low-density amorphous structure of InGaZnO4 at 5.53 grams per cubic centimetre, In atom (neighbours O at 2.06, 2.15, 2.15, 2.38 and 2.40 Å; nearest metal Ga at 3.01 Å; 1.93 Å from the defect) with the most spin in its sphere at an O vacancy (charge +1; the missing O was bonded to 2 In and 1 Ga; nearest metals Ga at 1.3 Å, In at 1.9 Å, In at 2.7 Å, Ga at 3.3 Å and Zn at 3.6 Å) by HSE06 on r2SCAN geometries (remark: not checked against measurements; a learned potential made the glass; this method's Ga and In couplings were 30 to 70% too small in two measured radicals; the isotropic part lacks core polarization; this form is never the stable one in HSE06) -> isotropic ¹¹⁵In HFCC 2010 MHz, principal value of A(¹¹⁵In) with the smallest magnitude 1935 MHz, second-strongest principal hyperfine coupling to the indium-115 nucleus 1936 MHz, ¹¹⁵In hyperfine coupling tensor principal component (largest in magnitude) 2160 MHz